Computed values

KNa2AuS2 (Pnnm) | N12 | hole mass (harmonic mean over directions): 2.333 m_e | shear modulus (Hill average): 8.38 GPa | Young's modulus (Hill average): 22.00 GPa | Poisson's ratio (Hill average): 0.313 | longitudinal speed of sound in a polycrystal: 2.990 km/s
CsSnO6I (P312, trigonal) | mBEEF | hole mass (harmonic mean over directions): 4.253 m_e